Calculated properties

At the SevenNet-l3i5+D3(BJ) (machine-learned potential) level, orthorhombic ordered Sn0.75Ge0.25O2 in No. 21 shows a G_VRH of 50.94 GPa, a Young's modulus E in the Hill approximation of 136.8 GPa, a Voigt-Reuss-Hill Poisson ratio ν_VRH of 0.343, a polycrystalline longitudinal elastic wave velocity vl of 6.027 km s⁻¹, a transverse elastic wave velocity in the polycrystal of 2.946 km s⁻¹ and a Debye temperature ΘD from the average sound velocity of 417.7 K.

According to DFT-PBEsol, rhombohedral Sr2AuO2I in No. 166 has a G_VRH of 17.71 GPa, a Young's modulus E in the Hill approximation of 47.45 GPa, a c11 of 80.30 GPa, a c12 of 41.63 GPa and a c13 of 29.63 GPa.